{"formula": "pair of neutral I and W atoms in vacuum", "case": "lowest state found, φ defined by V(r) = (Z_1Z_2e²/4πε_0r)φ(r)", "xc": "scalar-relativistic r²SCAN", "remark": "not checked against measurements", "Coulomb screening function at an internuclear distance of 0.9 Å": 0.00771, "Coulomb screening function at an internuclear distance of 1 Å": 0.00550, "Coulomb screening function at an internuclear distance of 1.1 Å": 0.00395}